{"formula": "tetragonal K₂Ni(CN)₂", "sg": "I4/mmm", "xc": "r²SCAN", "volume [Å3/atom]": 21}